Simulation summary

- amorphous InZnO_x (In/Zn = 1/2), O atom (bonded to 1 In and 3 Zn; 3.58 Å from the defect) at interstitial H (charge -1; as a hydroxyl; nearest metals Zn at 2.5 Å, Zn at 2.7 Å, In at 2.8 Å, Zn at 2.8 Å and In at 3.1 Å): DFT-r2SCAN (remark: such values missed their lab check; a learned potential made the glass; it may ionize in a larger cell; metals trap two of the electrons, and in HSE06 such forms are almost never as stable as charge +1; includes a lasting rearrangement of the glass) ¹⁷O quadrupole coupling C_Q (eQV_zz/h) 0.93 MHz, quadrupolar asymmetry parameter ηQ 0.88
- amorphous SiBCN with 8% H and one added Ni atom, average of the lowest-energy sites of the cells: DFT-r2SCAN (remark: not checked against measurements; the glass is a bond-switching model; the guest binds to a flaw of the glass in some cells; charge or spin leaves the guest in some cells) (+1/0) defect level above the top of the valence band 0.91 eV
- ZrSSe (Se-Zr-S from the bottom) on SnS₂ bilayer sliding from AbC AbC to AbC BcA stacking, stacking notation starts at the bottom, capitals mark anions, common in-plane lattice imposed on the layers: HSE06-D3(BJ) on r²SCAN+rVV10 geometries (remark: not checked against measurements) Δ(V_vac,top − V_vac,bottom) 42.8 mV, switchable 2D polarization (half the absolute change in out-of-plane dipole moment per unit area) 0.189 pC/m
- baddeleyite (O₂Zr), lanthanum-nitrogen pair (La_Zr–N_O), q = +1, S = 1/2, 3-fold coordinated O site with a mean Zr–O distance of 2.09 Å, approximate C1 symmetry: DD-PBE0 on HSE06 geometries combined contribution of all lanthanum atoms to the net spin magnetisation 0.00 electrons, combined contribution of all nitrogen atoms to the net spin magnetisation 0.76 electrons, combined contribution of all oxygen atoms to the net spin magnetisation 0.23 electrons, combined contribution of all zirconium atoms to the net spin magnetisation 0.01 electrons
- densified amorphous SiO2, reaction Si-O + H2 → Si-H + H-O of one molecule with one Si-O bond, at one 1.65 Å bond picked for a low transition state, with the attacked Si bonded to 4 O, and the leaving O to 2 Si at an angle of 123° to the bond: rev-vdW-DF2 on r²SCAN+rVV10 geometries (remark: barely checked against measurements; the glass is a bond-switching model; probably about 0.2 eV too low, to judge by coupled cluster on molecules) energy of the transition state with respect to the separated reactants (free molecule and glass) 1.80 eV, activation energy relative to the molecule's lowest-energy state next to the bond 1.71 eV
- CoCp(CO)2 adsorbed on bare InP(110), coverage 0.68 per nm², intact: rev-vdW-DF2//r²SCAN+rVV10 (remark: the same calculation in r2SCAN+rVV10 missed its lab check) binding energy to the surface (negative if bound) -0.79 eV
- Al₈As₇Sb in F4̄3m, nitrogen substituting for arsenic (N_As), site 24g of an ordered alloy, 4 Al neighbours, ⟨d⟩ = 2.47 Å: DFT-r2SCAN dNN(N–Al) at q = 0 2.02 Å, Δr(N) from the lattice site, q = 0 0.01 Å
- zinc-blende BP in F-43m, interstitial Ti, charge +1, 3 unpaired electrons, no free-carrier scattering, 1e20 defects/cm³: HSE06 (partly with r²SCAN force constants) + T-matrix and Boltzmann transport (remark: the same calculation in r2SCAN missed its lab check on dopants that give free carriers; leaves out scattering by the defect's spin or reorientation) average rate of phonon scattering by defects at 1.5 THz 0.12 ns⁻¹, average rate of phonon scattering by defects at 2 THz 0.39 ns⁻¹, average rate of phonon scattering by defects at 3 THz 2.2 ns⁻¹, average rate of phonon scattering by defects at 4 THz 7.9 ns⁻¹, average rate of phonon scattering by defects at 6 THz 62 ns⁻¹, average rate of phonon scattering by defects at 8 THz 180 ns⁻¹
- cubic O₃Y₂, nickel substituting for yttrium (Ni_Y), charge 0, spin 1/2, on the Y site with 6 O at a mean 2.28 Å, about Ci symmetry, nucleus: Y with 6 O at 2.24 to 2.33 Å, 3.96 Å from the atom with the most spin, mean of 2 alike: DFT-HSE06 integrated spin magnetization in the atom's Voronoi volume 0.000 electrons, p-orbital spin population in the atom's PAW sphere -0.001 electrons
- α-Ga₂O₃ in space group R-3c with In on 1.56% of its Ga sites, N(In) = 6.5×10²⁰ cm⁻³, neutral dopants in a periodic supercell, undoped r2SCAN lattice parameters, without SOC: DFT-r2SCAN (remark: the same calculation in HSE06 missed its lab check) computed doping-induced band gap change between the host-like band edges 0.004 eV
- surface reaction Al(CH₃)₃F_ads → Al(CH₃)₃_ads + F_ads on RuAl(110), Al/Ru termination: harmonic transition-state theory on optB88-vdW//rev-vdW-DF2 (remark: the same calculation in rev-vdW-DF2 missed its lab check on barriers; a bond is so stretched that an adsorbate may be little more than its pieces; only an estimate, as no saddle converged) log10 k_fwd (s⁻¹) at 200 °C 10.2, log10 k_fwd (s⁻¹) at 300 °C 10.6, log10 k_fwd (s⁻¹) at 400 °C 10.9
- bare Rh(111), ordered monolayer of the phosphonic acid C18H39O3P (R-PO(OH)2 → RPO3* + H2, R = octadecyl), 4.02 molecules per nm², 1 per cell: optB88-vdW on rev-vdW-DF2 geometries (remark: not checked against measurements; noisy by about 0.05 eV) work function of the surface without the monolayer 5.45 eV